## gold (Au), +1% (001) biaxial strain
LDA results
ρ$_{0λ}$ within the basal plane: 8.358 10⁻¹⁶ Ω m²
product of resistivity and electron mean free path along the c direction: 8.440 10⁻¹⁶ Ω m²

## trigonal Mo$_{2}$NbCN$_{2}$ (P3m1, No. 156)
PBEsol results
ρ$_{0λ}$ within the basal plane: 12.18 10⁻¹⁶ Ω m²
product of resistivity and electron mean free path along the c direction: 16.82 10⁻¹⁶ Ω m²
Poisson's ratio (Hill): 0.249
v$_{L}$ (polycrystal): 8.586 km s⁻¹
aggregate shear-wave velocity V$_{S}$: 4.963 km s⁻¹
θ$_{D}$ from elastic constants: 754.6 K

## RuMo (P-3m1), on the lattice of RuIr
PBEsol results
ρ$_{0λ}$ within the basal plane: 5.133 10⁻¹⁶ Ω m²
product of resistivity and electron mean free path along the c direction: 9.428 10⁻¹⁶ Ω m²

## NbGa3 (I4/mmm)
PBEsol results
ρ$_{0λ}$ within the basal plane: 51.36 10⁻¹⁶ Ω m²

## Ti2Mo2CN (I-4m2)
PBEsol results
ρ$_{0λ}$ within the basal plane: 10.71 10⁻¹⁶ Ω m²
product of resistivity and electron mean free path along the c direction: 11.70 10⁻¹⁶ Ω m²
Poisson's ratio (Hill): 0.298
v$_{L}$ (polycrystal): 6.918 km s⁻¹
aggregate shear-wave velocity V$_{S}$: 3.710 km s⁻¹
θ$_{D}$ from elastic constants: 533.3 K

## β-Sn (I41/amd), +1.6% biaxial strain in the (001) plane
PBE+D3(BJ) results
ρ$_{0λ}$ within the basal plane: 7.876 10⁻¹⁶ Ω m²
product of resistivity and electron mean free path along the c direction: 9.230 10⁻¹⁶ Ω m²
direction-averaged in-plane stress σ$_{ip}$ (positive for tension): 1.186 GPa

## MoP (P-6m2), at 6 GPa
AM05 results
ρ$_{0λ}$ within the basal plane: 12.22 10⁻¹⁶ Ω m²
product of resistivity and electron mean free path along the c direction: 8.792 10⁻¹⁶ Ω m²

## ω-titanium
PBEsol results
ρ$_{0λ}$ within the basal plane: 13.04 10⁻¹⁶ Ω m²
product of resistivity and electron mean free path along the c direction: 14.26 10⁻¹⁶ Ω m²
total energy relative to the hexagonal close-packed (A3) phase: -13.83 meV/atom

## tetragonal Nb$_{3}$CN$_{2}$ (I4/mmm, No. 139)
PBEsol results
ρ$_{0λ}$ within the basal plane: 4.974 10⁻¹⁶ Ω m²
product of resistivity and electron mean free path along the c direction: 7.189 10⁻¹⁶ Ω m²
Poisson's ratio (Hill): 0.272
v$_{L}$ (polycrystal): 8.170 km s⁻¹
aggregate shear-wave velocity V$_{S}$: 4.573 km s⁻¹
θ$_{D}$ from elastic constants: 687.9 K

## gamma-titanium aluminide (P4/mmm, No. 123), (001) biaxial strain, ε$_{∥}$ = +3%, ε$_{⊥}$ = 0
r2SCAN results
ρ$_{0λ}$ within the basal plane: 8.742 10⁻¹⁶ Ω m²
product of resistivity and electron mean free path along the c direction: 10.93 10⁻¹⁶ Ω m²
direction-averaged in-plane stress σ$_{ip}$ (positive for tension): 7.327 GPa

## AlB2-type NbB2 (P6/mmm)
PBE results
ρ$_{0λ}$ within the basal plane: 6.120 10⁻¹⁶ Ω m²
product of resistivity and electron mean free path along the c direction: 5.949 10⁻¹⁶ Ω m²

## hexagonal silver(I) oxide (P$\bar{3}$m1, No. 164), lattice fixed to that of Ag$_{2}$F
PBEsol results
ρ$_{0λ}$ within the basal plane: 11.10 10⁻¹⁶ Ω m²
product of resistivity and electron mean free path along the c direction: 11.80 10⁻¹⁶ Ω m²

## Ga2PSb (R-3m), on the lattice of In2PSb
PBEsol results
ρ$_{0λ}$ within the basal plane: 9.817 10⁻¹⁶ Ω m²
product of resistivity and electron mean free path along the c direction: 12.01 10⁻¹⁶ Ω m²

## tungsten (W), +2% (111) biaxial strain
PBE results
ρ$_{0λ}$ within the basal plane: 8.485 10⁻¹⁶ Ω m²
product of resistivity and electron mean free path along the c direction: 8.255 10⁻¹⁶ Ω m²

## rock-salt niobium monocarbide, (111) biaxial strain, ε$_{∥}$ = +1.6%, ε$_{⊥}$ = 0
PBEsol results
ρ$_{0λ}$ within the basal plane: 7.331 10⁻¹⁶ Ω m²
product of resistivity and electron mean free path along the c direction: 7.099 10⁻¹⁶ Ω m²
strain energy: 12.86 meV/atom
direction-averaged in-plane stress σ$_{ip}$ (positive for tension): 11.25 GPa

## rhombohedral TiMoGe (R3m, No. 160)
r2SCAN results
ρ$_{0λ}$ within the basal plane: 22.16 10⁻¹⁶ Ω m²
product of resistivity and electron mean free path along the c direction: 27.19 10⁻¹⁶ Ω m²

## tetragonal MoW$_{2}$ (I4/mmm, No. 139), lattice fixed to that of NbW$_{2}$
r2SCAN results
ρ$_{0λ}$ within the basal plane: 8.636 10⁻¹⁶ Ω m²
product of resistivity and electron mean free path along the c direction: 8.347 10⁻¹⁶ Ω m²

## tetragonal diplatinum silicide
PBEsol results
ρ$_{0λ}$ within the basal plane: 17.41 10⁻¹⁶ Ω m²
product of resistivity and electron mean free path along the c direction: 6.255 10⁻¹⁶ Ω m²

## hexagonal close-packed magnesium
PBE results
ρ$_{0λ}$ within the basal plane: 9.790 10⁻¹⁶ Ω m²
product of resistivity and electron mean free path along the c direction: 8.801 10⁻¹⁶ Ω m²
G$_{VRH}$: 22.11 GPa
E$_{VRH}$: 55.66 GPa
stiffness matrix element C11: 67.16 GPa
stiffness matrix element C12: 25.82 GPa
measured: shear modulus 17 GPa (approximate engineering value), Young's modulus 44.8 GPa (298 K), C11 59.4 GPa (hcp, single crystal, 300 K, adiabatic), C12 25 GPa (hexagonal, single crystal, 293 K, isothermal)

## silver (Ag), (001) biaxial strain, ε$_{∥}$ = -3%, ε$_{⊥}$ = 0
PBEsol results
ρ$_{0λ}$ within the basal plane: 8.080 10⁻¹⁶ Ω m²
product of resistivity and electron mean free path along the c direction: 8.033 10⁻¹⁶ Ω m²
strain energy: 25.84 meV/atom
direction-averaged in-plane stress σ$_{ip}$ (positive for tension): -9.161 GPa

## hcp lutetium
PBEsol results
ρ$_{0λ}$ within the basal plane: 13.55 10⁻¹⁶ Ω m²
product of resistivity and electron mean free path along the c direction: 5.895 10⁻¹⁶ Ω m²

## tetragonal MoRu$_{2}$ (I4/mmm, No. 139)
PBEsol results
ρ$_{0λ}$ within the basal plane: 4.000 10⁻¹⁶ Ω m²
product of resistivity and electron mean free path along the c direction: 5.206 10⁻¹⁶ Ω m²

## tetragonal TaNbN (P4/nmm, No. 129)
PBEsol results
ρ$_{0λ}$ within the basal plane: 6.844 10⁻¹⁶ Ω m²
product of resistivity and electron mean free path along the c direction: 29.56 10⁻¹⁶ Ω m²
Poisson's ratio (Hill): 0.311
v$_{L}$ (polycrystal): 5.887 km s⁻¹
aggregate shear-wave velocity V$_{S}$: 3.084 km s⁻¹
θ$_{D}$ from elastic constants: 438.4 K

## D022 titanium trialuminide
PBEsol results
ρ$_{0λ}$ within the basal plane: 13.97 10⁻¹⁶ Ω m²
product of resistivity and electron mean free path along the c direction: 15.47 10⁻¹⁶ Ω m²